DFT results

- Si-doped orthorhombic Pbcn HfO2 with 6.25% of cation sites doped, epitaxially strained to the (111) plane of the polar phase at +3% biaxial strain, in its own lowest-energy orientation, single Hf30Si2O64 SQS: r²SCAN+rVV10 effective coordination number of silicon 5.8, average bond distance of Si to its bonded neighbors 1.830 Å, effective coordination number of hafnium 5.8, average bond distance of Hf to its bonded neighbors 2.086 Å, effective coordination number of oxygen 2.8, average bond distance of O to its bonded neighbors 2.057 Å
- tetragonal ZrO2:Si (P42/nmc, Si at 6.25% of cations), epitaxially strained to the (111) plane of the polar phase at +3% biaxial strain, in its own lowest-energy orientation, single Zr30Si2O64 SQS: r²SCAN+rVV10 (remark: the tetragonal cell is distorted, and is tetragonal only on average) effective coordination number of silicon 4.0, average bond distance of Si to its bonded neighbors 1.665 Å, effective coordination number of zirconium 6.3, average bond distance of Zr to its bonded neighbors 2.141 Å, effective coordination number of oxygen 2.9, average bond distance of O to its bonded neighbors 2.080 Å